1. GeH(GeH$_{3}$)$_{2}$–H + HF reaction in water (Ge–H cleavage, germanium cluster model), direct reaction in 1 M etchant without forming an adduct, 3 extra explicit solvent waters: r2SCAN-D4/SMD//B3LYP-D4 (remark: this method missed its lab check; ωB97M-V's barriers for Ge and SiGe are far above those from measured etch rates) ΔG‡ at 25 °C (maximum rise in G from the reactants or any prior minimum) 128.6 kJ/mol, common logarithm of the transition-state theory (TST) rate per bond per second in 1 molar etchant at 25 °C -9.7
2. wolfram (W) in Im$\bar{3}$m, cubic, [001] step on the (110) surface, vicinal (320), 11.2 Å terraces, step height 1 ML, no reconstruction, W site with CN = 8 for r$_{cut}$ = 3.28 Å: DFT (PBEsol) displacement Δz from the ideal bulk site along the outward normal of the vicinal surface -0.20 angstrom, average bond length change relative to bulk -3.1 %, mean energy of the filled d states (E$_{F}$ set to zero) -2.21 eV
3. interstitial O$_{2}$ molecule in a-InGaO with In:Ga = 1:2, site beside a cavity, triplet O$_{2}$ when q = 0, no metal–O bond at either end, n-type limit with E$_{F}$ at the CBM, vs. O$_{2}$ gas: HSE06 (relaxed in HSE06) (remark: a learned potential made the glass; not checked against measurements, and a related check on crystals missed; without dispersion; one site in one model; includes a lasting rearrangement of the glass) energy required to form the defect in charge state -2 -0.66 eV
4. gas-phase dissociative electron attachment e⁻ + NEt3 → CH3CHN(CH2CH3)2 + H⁻, parent molecule: triethylamine: PBE0-D3(BJ)//ωB97X-D3(BJ) (remark: not checked against measurements) thermochemical threshold E$_{th}$(0 K) 3.03 eV
5. β-Si3N4(0001) with 6.0 NH2 and 6.0 NH per nm², gain peak (mostly the antisymmetric deformation of CH3 bonded to N; the lower in wavenumber of 2 such) in the infrared difference spectrum (after less before, reacting groups only, field normal to the surface, 20 cm-1 line width) of the step N-H* + SiMe3(NMe2) → N-SiMe2(NMe2)* + CH4, 1.5 nm² cell: r2SCAN+rVV10 (remark: not checked against measurements; the product may have lower forms) ΔI$_{IR}$ gained per cell (equal-height single line) 6.0 km/mol
6. tetraboron carbide (B$_{4}$C) in Cm, monoclinic, nitrogen in an interstitial position: r2SCAN meta-GGA nearest-neighbour N–B distance, charge state 0 1.39 angstrom
7. ordered Ga$_{0.125}$Al$_{0.875}$N in Cm, monoclinic, ruthenium in an interstitial position, ordered structure, atoms exchanged with the bulk elements: rev-vdW-DF2 with HSE06 band edges (remark: a lower state may be missing; an unsure finite-size correction; not checked against measurements) defect formation energy at mid-gap 7.72 eV, favoured charge state with the Fermi energy at the middle of the band gap 2 e
8. TiO$_{2}$ (rutile, 16 f.u.) with Sc-for-Ti substitution (×3) and interstitial Sc (×1), configuration: lowest energy found, geometry: stress-free, space group: P1, axes: ideal rutile with a ≤ b, single domain, 0 K, fixed strain: DFT-LDA (remark: the same calculation in r2SCAN+rVV10 missed its lab check; the rutile cell can't hold a distortion that may lower it; undoped rutile TiO2 comes out much too soft) c-axis relative permittivity between −1 and +1 MV/cm 58.6, induced dipole moment per unit volume at 1 MV/cm along +c or −c, whichever is dielectrically stiffer 5.05 μC/cm2, volumetric energy density stored at a c-axis bias of 1 MV/cm of the stiffer polarity 2.53 J/cm³, polarization change ΔP from 0 to 1 MV/cm along the softer of the ±c directions 5.15 μC/cm2, energy storage density at 1 MV/cm in the softer direction along the c axis 2.59 J/cm³
9. Cd-substituted ZnO in the layered hexagonal phase, kept flat, with Cd at 25% cation-site occupancy, 0 GPa, Zn$_{36}$Cd$_{12}$O$_{48}$ quasirandom supercell, single configuration: r2SCAN meta-GGA (remark: not checked against measurements) a-axis lattice parameter 3.518 angstrom, lattice constant c 4.581 angstrom
10. hydroxylated m-HfO$_{2}$($\bar{1}$11) with terminal and bridging OH coverages of 2.3 and 2.3 nm⁻², F atom (bonded to C, and to Hf of the surface) of intact adsorbed CF4, areal coverage of 0.76 per square nanometer: r2SCAN ΔSCF on r2SCAN+rVV10 geometries (remark: not checked against measurements) F 1s binding energy shift relative to F bonded to C in gas-phase CF$_{4}$ -0.96 eV, ΔBE_initial(F 1s) vs. F bonded to C in CF$_{4}$(g) 0.72 eV, final-state contribution to the F 1s core-level shift relative to F bonded to C in gas-phase CF$_{4}$ -1.68 eV
11. a Si vacancy near the interface of pseudomorphic Si0.5Ge0.5 on Si(001), 3.5 Å into the Si0.5Ge0.5 from interface 1, at a site bonded to 2 Ge + 2 Si: HSE06 hybrid DFT (remark: one site in one model) total spin magnetisation in charge state -1 1 μ_B, smallest Si-Ge spacing across the vacancy for defect charge -1 2.78 angstrom, peak single-atom spin from Hirshfeld population analysis, on Si, in the -1 charge state 0.24 μ_B
12. amorphous Si2N2O, reaction Si-O + NH3 → Si-NH2 + H-O of one molecule with one Si-O bond, mean over 3 typical bonds: rev-vdW-DF2 on r2SCAN+rVV10 geometries (remark: barely checked against measurements; a learned potential made the glass; probably about 0.2 eV too low, to judge by coupled cluster on molecules; at some sites the attacked bond doesn't fully break; at some sites a higher saddle may lie on the way) energy of the transition state with respect to the separated reactants (free molecule and glass) 2.85 eV